First-principles data

MnP-type nickel monogermanide by LDA (remark: doubtful: it includes the strain energy of another functional's geometry) -> formation energy -0.4 eV per atom